Computed values

Task: estimate the HSE06 ΔSCF on r2SCAN+rVV10 geometries result for a surface O atom (bonded to 2 H and Hf; donating an H bond to Cl, donating an H bond to O; 0.1 Å below the adsorbate-free surface's top heavy atom) beside intact adsorbed ZrCl4 on HfO2 (amorphous, 6.7 surface OH per nm²) (coverage 0.84 per nm²) (remark: its lab check passed, but had no case like this; one small patch, and a learned potential made the glass; a bond of the surface opens).
Answer: O 1s core-level binding energy (CLBE, from the surface's pre-adsorption vacuum level, aligned to one measured peak) 538.22 eV and oxygen 1s core-electron binding energy shift (ΔCEBE) from the same level in the substrate 3.87 eV

Task: estimate the RPBE ΔSCF on r2SCAN+rVV10 geometries result for a surface O atom (bonded to Ir, and to C and Al of the adsorbate; 0.9 Å above the adsorbate-free surface's top heavy atom) beside reacted AlMe2Cl (split into CH3AlCl (on Ir and O) and CH3 (on O)) on Ir(111) with a quarter monolayer of O adsorbed at fcc hollows in a (2×2) pattern (coverage 0.98 per nm²) (remark: its lab check passed, but had no case like this; other products may be lower).
Answer: O 1s binding energy (referenced to the Fermi level, calibrated to one measured line) 531.20 eV